Computed values

formula, symmetry, case, theory, calculated VBM–CBM gap [eV]
CaAgGa4, C2/m, "(110) surface, 15.3 Å film", HSE06 hybrid DFT, 0.0